First-principles data

Calculations on the (010) surface of Ba3NF3 in P21/m (4.0 Å film) with HSE06 hybrid DFT yield an electron affinity (EA) of 1.04 eV.